alpha-SrSiO3 [C2/c]; harmonic phonons in HSE06 (as a correction to r2SCAN's); rms vibrational amplitude of oxygen along a single axis at 298 K with the HSE06 hybrid functional: 0.096 angstrom; centroid of the O partial phonon DOS (HSE06): 479 cm^-1
Gd2 Mg1 O6 Pt1 [P2_1/c]; harmonic phonons in HSE06 (as a correction to r2SCAN's, with PBEsol's Born charges); rms vibrational amplitude of oxygen along a single axis at 298 K with the HSE06 hybrid functional: 0.077 angstrom; centroid of the O partial phonon DOS (HSE06): 442 cm^-1
Mg4Nb2O9 [P-3c1]; harmonic phonons in HSE06 (as a correction to r2SCAN's); rms vibrational amplitude of oxygen along a single axis at 298 K with the HSE06 hybrid functional: 0.073 angstrom; centroid of the O partial phonon DOS (HSE06): 456 cm^-1
B-type lutetia; harmonic phonons in HSE06 (as a correction to r2SCAN's); rms vibrational amplitude of oxygen along a single axis at 298 K with the HSE06 hybrid functional: 0.079 angstrom; centroid of the O partial phonon DOS (HSE06): 417 cm^-1
alpha-aluminum oxide [R-3c]; harmonic phonons in HSE06 (as a correction to r2SCAN's); rms vibrational amplitude of oxygen along a single axis at 298 K with the HSE06 hybrid functional: 0.057 angstrom; centroid of the O partial phonon DOS (HSE06): 545 cm^-1
Mn4 O9 Ta2 [P-3c1]; harmonic phonons in HSE06 (as a correction to r2SCAN's, with PBEsol+U's Born charges); rms vibrational amplitude of oxygen along a single axis at 298 K with the HSE06 hybrid functional: 0.081 angstrom; centroid of the O partial phonon DOS (HSE06): 433 cm^-1
Ca3 O7 V2 [Cmc2_1]; harmonic phonons in HSE06 (with PBEsol+U's Born charges); rms vibrational amplitude of oxygen along a single axis at 298 K with the HSE06 hybrid functional: 0.084 angstrom; centroid of the O partial phonon DOS (HSE06): 412 cm^-1
Al2Si2O7 [C2/c]; harmonic phonons in HSE06 (as a correction to r2SCAN's); rms vibrational amplitude of oxygen along a single axis at 298 K with the HSE06 hybrid functional: 0.077 angstrom; centroid of the O partial phonon DOS (HSE06): 548 cm^-1
B2 Ga2 O7 Sr1 [Cmcm]; harmonic phonons in HSE06 (as a correction to r2SCAN's); rms vibrational amplitude of oxygen along a single axis at 298 K with the HSE06 hybrid functional: 0.102 angstrom; centroid of the O partial phonon DOS (HSE06): 510 cm^-1
VO [Pmmn]; harmonic phonons in HSE06 (as a correction to r2SCAN's, with PBEsol+U's Born charges); rms vibrational amplitude of oxygen along a single axis at 298 K with the HSE06 hybrid functional: 0.067 angstrom; centroid of the O partial phonon DOS (HSE06): 440 cm^-1